Simulation summary

At the PET-OMAD-S (machine-learned potential) level, HfZrSi2 [Cmmm] shows a mean atomic volume of 17.3 Å³ per atom.
According to PBE, CdZn2O3 [P3m1] (-2% biaxial strain in the (0001) plane) has a strain-induced change in total energy of 5.823 meV per atom and a mean in-plane normal stress in the tension-positive convention of -3.326 GPa.
At the PBE level, PbYPTe [P4/mmm] (remark: without LO-TO splitting) shows a highest-frequency Γ mode without LO–TO splitting of 164 cm⁻¹.
According to PBE, Co2PdPtCu4 [P4mm] has a formation energy per atom of 0.03 eV/atom.
At the PET-OMat-S (machine-learned potential) level, CoMgO2 [Pmc21] (-1.5% biaxial strain in the (001) plane) shows a mean atomic volume of 12.1 Å³ per atom.
At the PBEsol level, Ga4CdAu [Pmn21] shows a mean atomic volume of 19.2 Å³ per atom.
According to r2SCAN, Bi2Al2Cd [Cmmm] has a mean density of states in a window of roughly ±0.2 eV centred on EF of 0.471 states/eV per atom.
According to PBE, VIrSr2O6 [I4/m] has a formation energy per atom of -2.17 eV/atom.